{"compound": "UVC₂", "space_group": "Pnma", "system": "neutral v_U, 32-site supercell", "method": "HSEsol", "remark": "doubtful: the average over energy may be far from the value at the Fermi level itself, and can even change the other way", "density of states within about 0.4 eV of the Fermi level [states/eV per atom]": 0.494}